Simulation summary

crystal & symmetry & functional & result \\
\hline
Ba2EuO4 & I4/mmm & r2SCAN meta-GGA & 5d-projected local density of states at the Fermi level per eV per barium atom 0.002; 5d-projected local density of states at the Fermi level per eV per europium atom 0.019; 4f-projected local density of states at the Fermi level per eV per europium atom 0.70; 2p-projected local density of states at the Fermi level per eV per oxygen atom 0.076 \\
LaYIn4 & Imm2 & r2SCAN meta-GGA & 5d-projected local density of states at the Fermi level per eV per lanthanum atom 0.92; 4f-projected local density of states at the Fermi level per eV per lanthanum atom 0.077; 4d-projected local density of states at the Fermi level per eV per yttrium atom 1.01; 5s-projected local density of states at the Fermi level per eV per indium atom 0.034; 5p-projected local density of states at the Fermi level per eV per indium atom 0.25 \\
monoclinic HfTi$_{5}$C$_{5}$ & #12 & r2SCAN meta-GGA & 5d-projected local density of states at the Fermi level per eV per hafnium atom 0.14; 3d-projected local density of states at the Fermi level per eV per titanium atom 0.58; 2p-projected local density of states at the Fermi level per eV per carbon atom 0.12 \\
tetragonal LaCu$_{2}$AlGe & #129 & r2SCAN meta-GGA & 5d-projected local density of states at the Fermi level per eV per lanthanum atom 0.68; 4f-projected local density of states at the Fermi level per eV per lanthanum atom 0.076; 3d-projected local density of states at the Fermi level per eV per copper atom 0.12; 3p-projected local density of states at the Fermi level per eV per aluminum atom 0.37; 4s-projected local density of states at the Fermi level per eV per germanium atom 0.021; 4p-projected local density of states at the Fermi level per eV per germanium atom 0.38 \\
orthorhombic La$_{5}$Ni$_{6}$Al$_{11}$ & #65 & r2SCAN meta-GGA & 5d-projected local density of states at the Fermi level per eV per lanthanum atom 0.47; 4f-projected local density of states at the Fermi level per eV per lanthanum atom 0.052; 3d-projected local density of states at the Fermi level per eV per nickel atom 0.27; 3p-projected local density of states at the Fermi level per eV per aluminum atom 0.24 \\
tetragonal HfNiPd$_{2}$ & #123 & r2SCAN meta-GGA & 5d-projected local density of states at the Fermi level per eV per hafnium atom 0.11; 3d-projected local density of states at the Fermi level per eV per nickel atom 0.069; 4d-projected local density of states at the Fermi level per eV per palladium atom 0.026 \\
orthorhombic La$_{4}$GaSbN & #63 & r²SCAN+rVV10 & 2p-projected local density of states at the Fermi level per eV per nitrogen atom 0.063 \\
GdAl2 & Fd-3m & r2SCAN meta-GGA & 5d-projected local density of states at the Fermi level per eV per gadolinium atom 0.57; 4f-projected local density of states at the Fermi level per eV per gadolinium atom 0.029; 3p-projected local density of states at the Fermi level per eV per aluminum atom 0.15 \\
orthorhombic V$_{12}$MoGe$_{3}$ & #47 & r2SCAN meta-GGA & 3d-projected local density of states at the Fermi level per eV per vanadium atom 1.11; 4d-projected local density of states at the Fermi level per eV per molybdenum atom 0.25; 4s-projected local density of states at the Fermi level per eV per germanium atom 0.016; 4p-projected local density of states at the Fermi level per eV per germanium atom 0.11 \\
orthorhombic BaAg$_{4}$ & #69 & r2SCAN meta-GGA & 5d-projected local density of states at the Fermi level per eV per barium atom 0.34; 4d-projected local density of states at the Fermi level per eV per silver atom 0.020 \\
La6Sb3As2Se & C2/m & r²SCAN+rVV10 & 5d-projected local density of states at the Fermi level per eV per lanthanum atom 0.33; 4f-projected local density of states at the Fermi level per eV per lanthanum atom 0.043; 5s-projected local density of states at the Fermi level per eV per antimony atom 0.001; 5p-projected local density of states at the Fermi level per eV per antimony atom 0.067; 4s-projected local density of states at the Fermi level per eV per arsenic atom 0.001; 4p-projected local density of states at the Fermi level per eV per arsenic atom 0.052 \\
hexagonal Y$_{6}$PtTe$_{2}$ & #189 & r²SCAN+rVV10 & 4d-projected local density of states at the Fermi level per eV per yttrium atom 0.99; 5d-projected local density of states at the Fermi level per eV per platinum atom 0.17; 5s-projected local density of states at the Fermi level per eV per tellurium atom 0.006; 5p-projected local density of states at the Fermi level per eV per tellurium atom 0.052 \\
tetragonal Pd$_{7}$InAs$_{2}$Te$_{2}$ & #139 & r2SCAN meta-GGA & 5p-projected local density of states at the Fermi level per eV per tellurium atom 0.50 \\
orthorhombic Ni$_{2}$Pd$_{2}$Pt & #71 & r2SCAN meta-GGA & 3d-projected local density of states at the Fermi level per eV per nickel atom 1.45; 4d-projected local density of states at the Fermi level per eV per palladium atom 0.74; 5d-projected local density of states at the Fermi level per eV per platinum atom 0.52 \\
tetragonal MgNi$_{15}$Ge$_{4}$ & #123 & r2SCAN meta-GGA & 3d-projected local density of states at the Fermi level per eV per nickel atom 0.66; 4s-projected local density of states at the Fermi level per eV per germanium atom 0.018; 4p-projected local density of states at the Fermi level per eV per germanium atom 0.11 \\
rhombohedral Sr$_{3}$Mg$_{7}$Ag$_{2}$ & #166 & r2SCAN meta-GGA & 4d-projected local density of states at the Fermi level per eV per strontium atom 1.16; 4d-projected local density of states at the Fermi level per eV per silver atom 0.031 \\
ZrMn2Ni9 & P4/mmm & r2SCAN meta-GGA & 4d-projected local density of states at the Fermi level per eV per zirconium atom 0.35; 3d-projected local density of states at the Fermi level per eV per manganese atom 0.25; 3d-projected local density of states at the Fermi level per eV per nickel atom 0.49 \\
cubic Ta$_{3}$W & #223 & r2SCAN meta-GGA & 5d-projected local density of states at the Fermi level per eV per tantalum atom 1.00; 5d-projected local density of states at the Fermi level per eV per tungsten atom 1.36 \\
hexagonal Mg$_{15}$In & #187 & r2SCAN meta-GGA & 5s-projected local density of states at the Fermi level per eV per indium atom 0.086; 5p-projected local density of states at the Fermi level per eV per indium atom 0.46 \\
Y6TeSe5 & C2/m & r²SCAN+rVV10 & 4d-projected local density of states at the Fermi level per eV per yttrium atom 0.70; 5s-projected local density of states at the Fermi level per eV per tellurium atom 0.006; 5p-projected local density of states at the Fermi level per eV per tellurium atom 0.080; 4p-projected local density of states at the Fermi level per eV per selenium atom 0.063 \\
orthorhombic Mg$_{6}$Zn$_{2}$Al & #71 & r2SCAN meta-GGA & 3d-projected local density of states at the Fermi level per eV per zinc atom 0.005; 3p-projected local density of states at the Fermi level per eV per aluminum atom 0.44 \\
tetragonal Sc$_{2}$Ni$_{2}$Rh$_{4}$C & #139 & r2SCAN meta-GGA & 3d-projected local density of states at the Fermi level per eV per scandium atom 0.14; 3d-projected local density of states at the Fermi level per eV per nickel atom 0.76; 4d-projected local density of states at the Fermi level per eV per rhodium atom 0.58; 2p-projected local density of states at the Fermi level per eV per carbon atom 0.11 \\
RhPt8Ga6 & R-3 & r2SCAN meta-GGA & 4d-projected local density of states at the Fermi level per eV per rhodium atom 0.69; 5d-projected local density of states at the Fermi level per eV per platinum atom 0.33; 4s-projected local density of states at the Fermi level per eV per gallium atom 0.030; 4p-projected local density of states at the Fermi level per eV per gallium atom 0.23 \\
Sr4Au3Zn & Pmm2 & r2SCAN meta-GGA & 4d-projected local density of states at the Fermi level per eV per strontium atom 0.63; 5d-projected local density of states at the Fermi level per eV per gold atom 0.039; 3d-projected local density of states at the Fermi level per eV per zinc atom 0.005 \\